First-principles data

We ran r2SCAN meta-GGA on intermetallic TiCoCu (space group I4mm) and found that its magnetisation is 0.22 T and its spin polarisation at Fermi level is -53 %.
We ran r2SCAN meta-GGA on intermetallic Y₂MgRh₂ (space group Immm) and found that its field gradient Vzz (Y) is -3.97 ×10²¹ V/m², its field gradient's asymmetry (Y) is 0.36, its field gradient Vzz (Mg) is 2.74 ×10²¹ V/m², its field gradient's asymmetry (Mg) is 0.49, its quadrupole coupling size (Mg) is 13.2 MHz and its highest NQR line (Mg) is 3.79 MHz.